gaseous GaFI (name: fluoroiodogallium) was studied in ωB97M-V without VV10//ωB97X-D3(BJ), where its μ_tot equals 2.02 D.
an isolated pair of neutral Tc and Cd atoms (lowest electronic state found, positive if the Cd end is positive) was studied in scalar-relativistic r2SCAN, where its dipole moment μ at an interatomic distance of 1.4 Å equals -3.48 D, its dipole moment μ at an interatomic distance of 1.5 Å equals -3.22 D, its dipole moment μ at an interatomic distance of 1.6 Å equals -2.27 D, its dipole moment μ at an interatomic distance of 1.8 Å equals -1.81 D, its dipole moment μ at an interatomic distance of 2 Å equals -1.37 D and its dipole moment μ at an interatomic distance of 2.2 Å equals -0.37 D.
Within scalar-relativistic r2SCAN, an isolated neutral Si–Tl atom pair (lowest-energy state found, μ > 0 for Tl(δ+) polarity) is found to have a dipole moment μ at an interatomic distance of 1.2 Å of 0.43 D, a dipole moment μ at an interatomic distance of 1.3 Å of 0.61 D, a dipole moment μ at an interatomic distance of 1.4 Å of 0.78 D, a dipole moment μ at an interatomic distance of 1.5 Å of 0.95 D, a dipole moment μ at an interatomic distance of 1.6 Å of 1.11 D and a dipole moment μ at an interatomic distance of 1.8 Å of 1.40 D.
gaseous Ir(NH2NH)(CO)4 was studied in ωB97X-D3(BJ) (remark: a species has a lower, rearranged form), where its μ_tot equals 1.07 D.